DFT results

low-density amorphous structure of InGaZnO4 at 5.24 grams per cubic centimetre, Ga atom (bonded to 4 O; 3.54 Å from the defect) at interstitial H (charge -1; as a hydroxyl; nearest metals In at 2.6 Å, Zn at 2.6 Å, Ga at 3.0 Å, Ga at 3.0 Å and Ga at 3.1 Å) by r2SCAN (remark: such values missed their lab check; a learned potential made the glass; metals trap two of the electrons, and in HSE06 such forms are almost never as stable as charge +1) → C_Q(⁷¹Ga) -4.3 MHz, asymmetry parameter of the nuclear quadrupole interaction 0.50